Compound	Symmetry	Functional	Remark	Mean Fermi velocity [10⁵ m/s]
tetragonal InGaP<sub>2</sub>	P4/mmm	DFT-PBE	doubtful	6.412